At the DD-RSH-CAM level, Ca substituting for Al in ScAl$_{7}$N$_{8}$ [No. 8] (atomically ordered alloy, substitution at the 2a Wyckoff site, 4 neighbouring N atoms, average site–N distance 1.91 Å) (remark: this charge state isn't settled) shows a distance from the Ca atom to its nearest neighbour, N (charge +3) of 2.15 Å, a displacement of the Ca atom from the lattice site (charge +3) of 0.36 Å, a distance from the Ca atom to its nearest neighbour, N (charge +1) of 2.16 Å, a displacement of the Ca atom from the lattice site (charge +1) of 0.10 Å, a distance from the Ca atom to its nearest neighbour, N (charge 0) of 2.17 Å and a displacement of the Ca atom from the lattice site (charge 0) of 0.09 Å.